DFT results

InSe (indium monoselenide) (space group No. 9) was studied in r²SCAN, where its V/N equals 31.1 Å3/atom.
Within r2SCAN+rVV10, Ba₂AgAsTe (space group No. 194) is found to have a heat of formation of -1.39 eV per atom.
Within r²SCAN, Cs₂Au₃Br (space group No. 164) is found to have a transparency bandwidth above the lowest plasmon energy of 0.00 eV, a width of the photon-energy range with indefinite permittivity of 1.69 eV, a C*_ab of 13, a lightness L* of 65, an a* (redness/greenness) of 10 and a b* value of 8.
Within r²SCAN, L10 manganese aluminum is found to have a heat of formation of -0.32 eV per atom. In experiments on MnAl (phase not stated), the formation enthalpy is -43.4 kJ/mol.
NaAg3Cu12O8 (space group R-3m) was studied in r2SCAN+U, where its magnetic moment equals 0.00 μB/atom.
Within r²SCAN, a (10-10)-oriented HfTaP₂ surface (space group No. 194) is found to have a surface energy of 0.95 J m-2.
Within HSE, Ca2ZrSnN4 (space group R-3m) is found to have a minimum vertical separation between the two lowest conduction bands near the CBM (HSE06, up to 5 eV) of 2.23 eV and a limited electron density-of-states effective mass (HSE06) of 1.30 m_0.
a (0001)-oriented W₂OsN surface (space group No. 187) was studied in r²SCAN, where its surface energy equals 2.14 J m-2.
Within r²SCAN, the (100) surface plane of MgGeAs₂ (magnesium germanium arsenide) (space group No. 33) is found to have a surface energy of 0.61 J m-2.
Within Meep, on r2SCAN, Sc3Os3Ge2B (space group P-6) is found to have a 365 nm extinction ratio as a wire-grid polarizer of 48.3 dB and a wire-grid polarizer transmittance at 365 nm of 60 %.
Within r²SCAN, Hf₂B₂Bi (space group No. 187) is found to have a magnetic moment of 0.00 μB/atom.
SrPb₄SeS₄ (space group No. 87) was studied in G0W0 with spin-orbit coupling, where its calculated band gap equals 1.37 eV.
Within Boltzmann equation in r2SCAN, Al₄GeSiAs₄ (space group No. 160) (temperature: 500) is found to have an average κ_L at 500 K (BTE, r2SCAN) of 39.52 W/mK, a lattice thermal conductivity along the least conductive direction at 500 K (BTE, r2SCAN) of 31.77 W/mK, a κ_L anisotropy (max/min) at 500 K from the r²SCAN phonon BTE of 1.37 and a mean relative phonon linewidth at 500 K (BTE, r2SCAN) of 0.51 %.
Within GGA-PBEsol, Al2SiO5 (space group I41/amd) is found to have a bulk modulus K of 211 GPa. As measured, Al2SiO5 (sillimanite, Pnma) has a bulk modulus of 170.8 GPa (298 K, adiabatic, Voigt-Reuss-Hill average).
(NH₄)₃Pb₃BiTe₄F₄ (space group No. 160) was studied in optB86b-vdW, where its crystal density equals 5.25 g/cm³ and its E_hull (compound itself excluded from the hull) equals 30 meV per atom.
PdAuTlPb (space group No. 156) was studied in GGA-PBEsol, where its heat of formation equals -0.11 eV per atom.